Computed values

Crystal & Space group & Method & Remark & εs \\
\hline
K2NaOI & P4/mmm & PBEsol & doubtful & 8.9 \\